Computed values

[r2SCAN+U] GaMoO4 (I41md, No. 109): shear modulus μ = 105 GPa, Young modulus = 271 GPa